Computed values

Formula; Symmetry; System; experimental value; Theory; Result
rhombohedral Mg₂Pb₃S₅; R-3m, no. 166; uniaxial strain ∥ [1-100]: +2%, transverse dimensions constant; -; r²SCAN; calculated direct band gap 1.263 eV
monoclinic Cd₂Zn₃O₅; Cm, no. 8; ε_[100] = -2.4%, uniaxial; Cd0.4Zn0.6O (alloy, wurtzite, P63mc): optical gap 2.95 eV (direct, electrodeposited polycrystalline film, optical transmission); HSE06; "calculated direct band gap 1.594 eV; E_strained − E_unstrained 3.279 meV atom⁻¹; uniaxial stress (tension positive) -3.185 GPa"
monoclinic Ba₂CdAl₂O₆; C2/m, no. 12; -; -; HSE06; calculated direct band gap 3.628 eV
B4 magnesium selenide; -; biaxial ε∥ = +1.2%, (10-10) plane; unstrained MgSe (zinc blende, F-43m): band gap 4.05 eV (300 K); r²SCAN; calculated direct band gap 3.288 eV
monoclinic calcium metaantimonate (CaSb₂O₆); C2/m, no. 12; fixed CaV₂O₆ cell; -; DD-RSH-CAM+SOC; calculated direct band gap 4.968 eV
wurtzite magnesium telluride; -; biaxial ε∥ = +1.5%, (0001) plane; unstrained MgTe (β, wurtzite, P63mc): band gap 3.49 eV (direct); LAK; calculated direct band gap 3.073 eV
hexagonal Ba₃NAs; P6₃/mmc, no. 194; -; -; HSE06; calculated direct band gap 1.531 eV
monoclinic Ca₅MgS₆; C2/m, no. 12; -; -; M06; calculated direct band gap 5.133 eV